Mg2Ge in Pnma, element: Ge by r²SCAN, harmonic -> root-mean-square displacement of Ge along one axis at 298 K by r2SCAN 0.102 Å
Hg₂AuNbF₆ in #149 by vdW-DF3-opt2 -> volume 15.9 Å³ per atom
KTbTl₄Pb₂ in #139 by r2SCAN meta-GGA -> volume 28.8 Å³ per atom
ScZr in #59 by r²SCAN, fully quasi-harmonic -> mean linear thermal expansion at 300 K in the full quasi-harmonic approximation by r2SCAN 6.8 10⁻⁶/K
Mg₂TiSiO₆ in #148 by HSE06 hybrid DFT (remark: without LO-TO splitting) -> highest zone-center phonon frequency 875 cm⁻¹
NO₃Br in #4 by r²SCAN+rVV10 -> field gradient Vzz at Br 132.43 10²¹ V/m², asymmetry η of the gradient at Br 0.04, quadrupole resonance frequency of ⁷⁹Br 494.4 MHz, quadrupole coupling of ⁷⁹Br 988.5 MHz
trirutile LiZnCrF₆ in #102 by r²SCAN+U -> computed least direct gap 3.93 eV
PbBI₅ in #85 by r²SCAN+rVV10 -> formation energy -0.28 eV per atom